Calculated properties

DFT (r2SCAN) predicts that the (112) surface of ScPtAl [Pnma] has a surface energy of 1.66 J/m².
DFT (r2SCAN) gives Ti10WMoC6 [Cm] (no spin) a density of 5.92 g/cm³, a cohesive energy of 6.57 eV/atom and a states at Fermi level of 0.494 per eV per atom.
DFT (r2SCAN) gives Sc4Co3Cu [P4/mmm] a surface energy of the lowest termination of the easiest face of 1.02 J/m² and a work function of the lowest termination of the easiest face of 3.38 eV.
DFT (r2SCAN) gives Ti4CN [P2_1/c, No. 14] a density of 4.74 g/cm³, an energy above competing phases of 0 meV/atom, a cohesive energy of 6.30 eV/atom and a states at Fermi level of 0.53 per eV per atom.
hybrid DFT (HSE06) predicts that SnGe3Te4 [R3m, No. 160] has a computed least direct gap of 0.22 eV.
hybrid DFT (HSE06) gives NbNaO2 [P6_3/mmc, No. 194] a computed least direct gap of 2.41 eV and a computed band gap with spin-orbit coupling of 2.26 eV.
hybrid DFT (HSE06) predicts that ZnLuCsSe3 [Cmcm, No. 63] has a computed least direct gap of 3.17 eV and a computed band gap with spin-orbit coupling of 2.96 eV.
G0W0@r2SCAN (with r2SCAN's spin-orbit coupling added) predicts that BiYCaSrO6 [P-1, No. 2] has a computed least direct gap by G0W0 with spin-orbit coupling of 4.57 eV and a computed excess of the least direct gap over the band gap by G0W0 with spin-orbit coupling of 0.15 eV.
DFT (r2SCAN) predicts that BiGaO3 [Pcca] has an electronic permittivity of 4.78, a lowest optical vibration at Γ of 23 cm⁻¹ and a highest vibration at Γ, with the longitudinal shift of 729 cm⁻¹.
DFT (r2SCAN) gives Ti3Cu4Al2 [Cmcm] a largest atomic moment of 1.04 μB, a magnetisation of 0.39 T, a size of the spin polarisation at Fermi level of 3 % and a lead of parallel spins over the best other order of 42 meV per magnetic atom.
DFT (r2SCAN) gives the NiGeAs(100) surface [Pmn2_1, No. 31] (no spin) a work function of 4.73 eV.
hybrid DFT (HSE06) predicts that Ni7CuS16 [P-1, No. 2] has a formation energy of -0.54 eV per atom.